DFT results

compound & case & method & remark & result \\
\hline
near-interface O vacancy with added NH, for a-SiO$_{2}$ on a-InGaZnO$_{4}$ & 2.2 angstroms inside the InGaZnO$_{4}$ (amorphous) from interface 1 & TASK & one site in one model; the glass itself may hold the carrier; the passivant doesn't stay bonded at the defect; includes a wider rearrangement of the stack; an unsure charge correction; the same calculation in HSE06 missed its lab check & E$_{t}$ − E$_{v}$ (+5/0), a-InGaZnO$_{4}$ 0.67 eV \\
N interstitial near the amorphous Al$_{2}$O$_{3}$/amorphous InGaZnO$_{4}$ interface & 1.1 Å into the amorphous InGaZnO4 from interface 1, bonded to 1 Ga + 2 O at charge +3, bonded to 1 Al + 1 Ga + 1 O + 1 Zn at charge -1 & DFT-r2SCAN & one site in one model; the glass itself may hold the carrier; a lower electronic state wasn't relaxed; not converged with the cell's size; the same calculation in HSE06 missed its lab check & E$_{t}$ − E$_{v}$ (+3/+1), a-InGaZnO$_{4}$ 0.86 eV \\
interstitial O near the interface of amorphous HfO2 on amorphous InGaZnO4 & 0.8 Å into the amorphous HfO2 from interface 2, bonded to 1 Hf + 1 In + 1 O at charge 0, bonded to 3 Hf + 1 In at charge -2 & DFT-HSE06 & one site in one model; a metastable level; not converged with the cell's size; this method missed its lab check & E$_{t}$ − E$_{v}$ (-1/-2), a-InGaZnO$_{4}$ 2.01 eV; depth of the (-1/-2) defect level below the conduction band edge of amorphous InGaZnO$_{4}$ 0.61 eV; E$_{t}$ − E$_{v}$ (-1/-2), a-HfO$_{2}$ 1.50 eV; depth of the (-1/-2) defect level below the conduction band edge of amorphous HfO$_{2}$ 4.05 eV \\